First-principles data

formula  space group  system  functional  remark  result
Pd₂Pt₂La₃Ge₄  Immm  neutral Pt-on-Ge antisite defect (Pt(Ge)) (3-fold site), 33-atom supercell, referenced to the pure elements  SevenNet-0 (machine-learned potential)  -  ΔE_f 0.06 eV
NbHfLaN₃  P2₁/m  -  DFT (PBEsol)  -  volume per atom 13.0 Å3/atom
Pt4S2Se3Te3  -  sheet  r²SCAN+D3(BJ)  doubtful  VBM depth below vacuum 4.37 eV
HfMgSb  Fmmm  -  BLYP  -  DOS within ~0.4 eV of E_F 0.435 states/eV per atom
GaZn₂  I4/mmm  In incorporated on the Ga sublattice (In(Ga)), site fraction 1/9  DFT (r2SCAN)  -  DOS within ~0.4 eV of E_F 0.236 states/eV per atom
monoclinic AlNbO4  C2/m  Ru substituting for Nb, 1 in 6  hybrid DFT (HSE06)  -  theoretical maximum gap around the Fermi energy 2.774 eV; theoretical HOMO-LUMO energy gap ΔE_HL 2.774 eV; net μ_spin per cell 3 μ_B; largest single-site spin moment (m_max) 1.548 μ_B
AgPd₇Se₂  I4/mmm  neutral Pd vacancy (V(Pd)) (11-fold site), 30-atom supercell, referenced to the pure elements  PET-OMAD-S (machine-learned potential)  -  ΔE_f 0.82 eV
vanadium oxymonochloride  Pmmn  nanosheet, 1 monolayer  r²SCAN+D3(BJ)  -  energy of cleavage 0.25 J m⁻²
potassium monouranate  I4/mmm  vanadium incorporated on the U sublattice, site fraction 1/5  PBEsol+U  -  theoretical maximum gap around the Fermi energy 2.593 eV; theoretical HOMO-LUMO energy gap ΔE_HL 0.029 eV
La₅PSe₄  I4/mmm  neutral La vacancy (V(La)) (next to 1 P and 5 Se), 30-atom supercell  r²SCAN+D3(BJ)-ATM  -  DOS within ~0.4 eV of E_F 0.446 states/eV per atom
TaCa₃N₃  Cmcm  neutral Ar in an interstitial position (Arᵢ), 28-atom supercell, referenced to the pure elements  LAK  doubtful: it includes the strain energy of another functional's geometry  ΔE_f 4.94 eV
ordered Mg₀.₆₂₅Zn₀.₃₇₅O  F222  neutral Mg vacancy (V(Mg)) (site 1 of 3), 32-atom supercell  DFT (r2SCAN)  -  largest single-site spin moment (m_max) 0.269 μ_B